With optB88-vdW on rev-vdW-DF2 geometries, we obtain for an ordered monolayer of the carboxylic acid C12H24O2 (R-COOH → RCOO* + ½ H2, R = undecyl) on clean copper (100) surface (4.51 molecules/nm², 2 per cell) (remark: not checked against measurements; noisy by about 0.05 eV) a surface work function prior to functionalisation of 4.85 eV. With optB88-vdW on rev-vdW-DF2 geometries, we obtain for an ordered monolayer of the phosphonic acid C12H27O3P (R-PO(OH)2 → RPO3* + H2, R = dodecyl) on clean molybdenum (110) surface (3.58 molecules/nm², 1 per cell) (remark: not checked against measurements; noisy by about 0.05 eV) a surface work function prior to functionalisation of 4.85 eV. With optB88-vdW on rev-vdW-DF2 geometries, we obtain for an ordered monolayer of the phosphonic acid C12H24F3O3P (R-PO(OH)2 → RPO3H* + ½ H2, R = 12,12,12-trifluorododecyl) on clean ruthenium (0001) surface (4.54 molecules/nm², 2 per cell) (remark: not checked against measurements; noisy by about 0.05 eV) a surface work function prior to functionalisation of 5.32 eV. Calculations on an ordered monolayer of the thiol C4H10S (R-SH → RS* + ½ H2, R = butyl) on clean gold (111) surface (4.58 molecules/nm², 1 per cell) with BEEF-vdW on rev-vdW-DF2 geometries (remark: not checked against measurements; without the herringbone reconstruction) yield a surface work function prior to functionalisation of 5.34 eV. Calculations on an ordered monolayer of the carboxylic acid C3H6O2 (R-COOH → RCOO* + ½ H2, R = ethyl) on bare W(110) (4.72 molecules per nm², 1 per cell) with optB88-vdW on rev-vdW-DF2 geometries (remark: not checked against measurements; noisy by about 0.05 eV) yield a surface work function prior to functionalisation of 5.07 eV. Calculations on an ordered monolayer of the thiol C8H18S (R-SH → RS* + ½ H2, R = octyl) on clean silver (111) surface (3.97 molecules/nm², 2 per cell) with BEEF-vdW on rev-vdW-DF2 geometries (remark: not checked against measurements) yield a surface work function prior to functionalisation of 4.67 eV.